Computed values

Calculations on LaRu₂GeP (I4mm, No. 107) (+2% biaxial strain in the (001) plane, other dimensions held) with BLYP yield a density of states within about 0.2 eV of the Fermi level of 0.443 states/eV per atom.
With DFT-PBEsol, we obtain for LaAu₂Cd (Fm3̄m, No. 225) a density of states within about 0.2 eV of the Fermi level of 0.763 states/eV per atom and a mean Fermi velocity of 5.646 10⁵ m/s.
Calculations on SrHgSi (P63/mmc) (+0.8% uniaxial strain along [0001]) with DFT (LDA) (remark: without LO-TO splitting) yield a highest zone-center phonon frequency of 303 cm⁻¹.
Calculations on Ta₂AuSi (P4/mmm, No. 123) with PET-OMat-S (machine-learned potential) (remark: doubtful: the cell is unstable against strain in DFT) yield an elastic constant C11 of 236.2 GPa, an elastic constant C12 of 170.2 GPa, an elastic constant C13 of 151.0 GPa, an elastic constant C33 of 248.2 GPa and an elastic constant C44 of 78.95 GPa.
Calculations on Ag₂SiS₃ (Cmc2₁, No. 36) with DFT-HSE06 yield a volume of 21.7 Å³ per atom.
With DFT-PBEsol, we obtain for IrIn₆ (P4/mmm, No. 123) (at 3 GPa) (remark: without LO-TO splitting) a highest zone-center phonon frequency of 173 cm⁻¹.
With AM05, we obtain for YInGe₂O₇ (C2, No. 5) a mean electron effective mass of 0.35 electron masses.
With DFT-HSE06, we obtain for In₅AsSb₄ (I4̄m2, No. 119) a calculated band gap of 0.18 eV.
With PET-OMAD-S (machine-learned potential), we obtain for CsZn2GaSe4 (I222) a lowest optical phonon at the zone centre (negative if imaginary) of -44.06 cm⁻¹.
With PET-OMAD-S+D3(BJ) (machine-learned potential), we obtain for SrNaN (I4mm, No. 107) (remark: without LO-TO splitting) a highest zone-center phonon frequency of 349 cm⁻¹.
Calculations on AuPSe₄ (P1̄, No. 2) with r²SCAN+D3(BJ) yield a calculated band gap of 1.05 eV.
With DFT-PBEsol, we obtain for MgZnO₂ (P3m1, No. 156) (3 + 3 superlattice) a volume of 11.9 Å³ per atom.
Calculations on Pd₁₀ZnHg (C2/m, No. 12) with vdW-DF2 yield a formation energy of -0.10 eV per atom.
Calculations on ZrZn₂Ga (Fm3̄m, No. 225) with PET-OMat-S (machine-learned potential) (remark: doubtful: the cell is unstable against strain in DFT) yield an elastic constant C11 of 42.88 GPa, an elastic constant C12 of 97.79 GPa and an elastic constant C44 of 3.09 GPa.
Calculations on Zr₆Si₂Al (P6̄2m, No. 189) with DFT-PBEsol yield a bulk modulus of 121 GPa.
Calculations on K₃F₂Br (Immm, No. 71) (+4.5% uniaxial strain along [100]) with DD-r²SCANH yield a calculated smallest direct gap of 8.421 eV.